DFT results

Crystal, Symmetry, Case, Theory, Remark, Lattice thermal conductivity along the a axis within a single 100 nm grain [W/(m·K)], Intragrain lattice thermal conductivity along b for a grain size of 100 nm [W/(m·K)], "Single-grain lattice thermal conductivity κl (c axis, 100 nm grain) [W/(m·K)]"
monoclinic CrNbSe₄S, #11, at 300 K, r2SCAN+rVV10, "metallic, and in good metals electrons carry most of the heat; the lattice part leaves out scattering by electrons, so may be too high", 1.1, 8.6, 2.3